We ran PBEsol at r2SCAN's lattice on the N–Zn complex (N_Si–Zn_Si) in c-Si (charge state -1, C_3v symmetry) and found that its mean distance from N to 3 Si neighbours (for the defect's N, 64-site cell, one k-point) is 1.874 Å.
We ran HSE06 at r2SCAN's lattice on the N–vacancy complex (N_C–Va_Si) in 4H-SiC (polytype 4H, total charge Q = -3, local symmetry Cs) and found that its mean distance from N to 3 Si neighbours (for the defect's N) is 1.762 Å.